DFT results

DFT (r2SCAN) gives Mg substituting for Cu at the coincidence interface of Al-terminated θ-CuAl2(001) with TiN(001) (most stable site, one solute atom per 0.72 nm², matched at 1:4 surface cells, rotated by 0°, TiN strained by 0.3% and 0.3%) (remark: an idealized interface, with no sites tried inside the TiN) a minimum Mg-Cu distance from the solute of 2.42 Å, a minimum Mg-Al distance from the solute of 2.61 Å and a Voronoi atomic volume of segregated Mg of 14.8 Å^3.